ωB97M-V//ωB97X-D3(BJ) predicts that the gas-phase dissociation SnMe(SiH3)⁺ (rearranged) → SnMe + SiH3⁺ (remark: not checked against measurements) has a ΔE of dissociation at 0 K of 3.14 eV.
ωB97M-V//ωB97X-D3(BJ) predicts that the unimolecular decomposition SiH(NiPr2)⁻ → H + Si(NiPr2)⁻ in vacuum (remark: not checked against measurements; a ground state's spin is unsure; more diffuse functions might bind the anion more) has a ΔE of dissociation at 0 K of 3.22 eV.
ωB97M-V//ωB97X-D3(BJ) gives the gas-phase dissociation WF5(NHMe)⁺ → WF4(NHMe)⁺ + F (remark: not checked against measurements; the ion is at best metastable) a ΔE of dissociation at 0 K of 3.03 eV.
ωB97M-V//ωB97X-D3(BJ) gives the gas-phase dissociation RhCp(CO)(NCMe)⁺ → Rh(CO)(NCMe) + Cp⁺ (NCMe: acetonitrile) (remark: not checked against measurements) a ΔE of dissociation at 0 K of 5.20 eV.
ωB97M-V//ωB97X-D3(BJ) predicts that the gas-phase dissociation CoCl2(PH3)⁺ → CoCl2⁺ + PH3 (remark: not checked against measurements; a ground state's spin is unsure) has a ΔE of dissociation at 0 K of 2.10 eV.
ωB97M-V//ωB97X-D3(BJ) gives the gas-phase dissociation AlOF⁺ → AlO + F⁺ (remark: not checked against measurements) a ΔE of dissociation at 0 K of 13.11 eV.
ωB97M-V//ωB97X-D3(BJ) predicts that the gas-phase dissociation InH3(py)⁻ → InH2(py) + H⁻ (py: pyridine) (remark: not checked against measurements) has a ΔE of dissociation at 0 K of 2.99 eV.
ωB97M-V//ωB97X-D3(BJ) predicts that the dissociation of gaseous RuH(CO)2⁺ into Ru(CO)2 and H⁺ (remark: not checked against measurements) has a ΔE of dissociation at 0 K of 8.92 eV.
ωB97M-V//ωB97X-D3(BJ) gives the gas-phase dissociation RhCp(PH3)⁺ → RhCp⁺ + PH3 (remark: not checked against measurements) a ΔE of dissociation at 0 K of 1.85 eV.
ωB97M-V//ωB97X-D3(BJ) gives the dissociation of gaseous ReO2Cl3⁺ into ReO2Cl2 and Cl⁺ (remark: not checked against measurements) a ΔE of dissociation at 0 K of 4.34 eV.
ωB97M-V//ωB97X-D3(BJ) gives the gas-phase fragmentation CF3CHF⁺ → CF3CH⁺ + F with rearrangement of the fragment ion (parent molecule: 1,2,2,2-tetrafluoroethyl radical) (remark: not checked against measurements) a ΔE of dissociation at 0 K of 3.17 eV.
ωB97M-V//ωB97X-D3(BJ) predicts that gas-phase elimination of atomic fluorine from RuF5⁺ yielding RuF4⁺ (remark: not checked against measurements; a ground state's spin is unsure) has a ΔE of dissociation at 0 K of 1.72 eV.
ωB97M-V//ωB97X-D3(BJ) predicts that gas-phase elimination of atomic chlorine from RhCl(CO)⁺ yielding Rh(CO)⁺ (remark: not checked against measurements) has a ΔE of dissociation at 0 K of 1.86 eV.
ωB97M-V//ωB97X-D3(BJ) gives the gas-phase dissociation SiMeCl⁻ → SiMe + Cl⁻ (remark: not checked against measurements) a ΔE of dissociation at 0 K of 1.77 eV.
ωB97M-V//ωB97X-D3(BJ) gives the gas-phase dissociation BH(NEtMe)⁻ → BH⁻ + NEtMe (remark: not checked against measurements; the ion is at best metastable) a ΔE of dissociation at 0 K of 4.37 eV.
ωB97M-V//ωB97X-D3(BJ) gives gas-phase bond cleavage in TiOCl2⁻ yielding TiCl2 + O⁻ (remark: not checked against measurements; unsure, as CCSD(T) disagrees) a ΔE of dissociation at 0 K of 7.43 eV.